cubic LaAlO3(110)/kesterite Cu2ZnSnS4(100) junction, fit 2
functional: r²SCAN+rVV10
separation work: 0.799 J/m^2
shortest interatomic distance across the interface: 1.96 Å
interface dipole potential step ΔV: 0.00298 eV

Fd-3m C(110) on I-43d Sc4C3(110)
functional: r²SCAN+rVV10
shortest interatomic distance across the interface: 2.19 Å

orthorhombic CuTe(001)/cubic ZnS(110) junction
functional: r²SCAN+rVV10
remark: this method failed a lab check: work of separation
separation work: 0.281 J/m^2

R3m CsGeI3(11-20) on Pm-3m BaSnO3(100), fit 2
functional: r²SCAN+rVV10 with HSE06 band edges
valence band lineup (CsGeI3 measured from BaSnO3): 1.99 eV
conduction band lineup (CsGeI3 measured from BaSnO3): 0.478 eV

fcc Al(100)/orthorhombic Al4CO4(010) junction, fit 2
functional: r²SCAN+rVV10
remark: this method failed a lab check: work of separation
separation work: 1.14 J/m^2

RuZrGe (Ima2, #46)
functional: DFT (r2SCAN)
enthalpy of formation: -0.9 eV per atom

Zn0.9375Mg0.0625S0.1875Se0.8125/Al0.9375Ga0.0625As0.9375Sb0.0625 on GaAs(110)
functional: HSE06 + spin-orbit coupling
valence band lineup (Zn0.9375Mg0.0625S0.1875Se0.8125 measured from Al0.9375Ga0.0625As0.9375Sb0.0625): -0.864 eV
theoretical band gap E_g of Zn0.9375Mg0.0625S0.1875Se0.8125: 2.44 eV
theoretical band gap E_g of Al0.9375Ga0.0625As0.9375Sb0.0625: 1.77 eV

fcc Ag(100)/orthorhombic PtO2(110) junction
functional: r²SCAN+rVV10
remark: this method failed a lab check: work of separation
separation work: 2.12 J/m^2

cubic Ge(100) deposited on rhombohedral KLaTe2(01-12)
functional: r²SCAN+rVV10 with HSE06 band edges
valence band lineup (Ge measured from KLaTe2): 1.46 eV
conduction band lineup (Ge measured from KLaTe2): 0.175 eV

Fm-3m Au(100) on I41/amd HfSiO4(110)
functional: r²SCAN+rVV10
shortest interatomic distance across the interface: 2.49 Å
interface dipole potential step ΔV: 0.588 eV

Sc2TeS (R3m)
functional: DFT (r2SCAN)
energy released on reaction with solid magnesium: 0.00 eV per Mg atom
first-stage gravimetric Mg uptake capacity: 0.0 %

1L MoSe2 supported on Cu3Au(111)
functional: r²SCAN+rVV10
unrelaxed work of separation W_sep: 0.689 J/m^2
vertical separation d_z at the interface: 2.70 Å
WF of the contact: 5.19 eV
vacuum level change (sheet-covered minus bare surface): -0.773 eV